DFT results

RuAl6Si2 in P-62m, (10-10) slab, 11.7 Å film / MS1 / work function 3.68 eV